DFT results

- Tl4In2Se5 (space group P31m), (10-12) surface: r2SCAN+rVV10 (remark: perhaps lowered by a distortion) γ$_{surf}$ 0.4 J/m2
- tristrontium diarsenide (space group Pnma, no. 62): DFT (r2SCAN) formation energy from the elements -1.3 eV atom⁻¹; vs observed: Sr3As2 (phase not stated): formation enthalpy -147.3 kcal/mol (298 K)
- silicon(IV) oxide (space group Pnma, no. 62): DFT (r2SCAN) theoretical energy band gap 7.0 eV; vs observed: SiO2 (amorphous, fused silica): band gap 9.0 eV (298 K)
- lithium rhenate(VII) (space group P1, no. 1): DFT (r2SCAN) D$_{calc}$ 4.25 g/cm3, cohesion energy 5.39 eV atom⁻¹; vs observed: LiReO4 (phase not stated): density 4.61 g/cm³
- Ru2Cu3 (space group P-3m1): DFT (r2SCAN) formation energy from the elements 0.0 eV atom⁻¹
- RhZn3As3 (space group P21/m): r2SCAN+rVV10 (remark: the magnetic order is undecided) site magnetic moment (max.) 0.40 μB, magnetic polarization J 0.00 T, Fermi-level spin polarization magnitude 0.00 %, E(lowest non-FM order) − E(FM) 0.0 meV per magnetic atom
- Be2 Ni1 (space group I4/mmm, no. 139): DFT (r2SCAN) total magnetic moment per atom 0.1 Bohr magnetons per atom
- Cu2 Pt1 Ti1 (space group P2$_{1}$/m, no. 11): DFT (r2SCAN) theoretical energy band gap 0.0 eV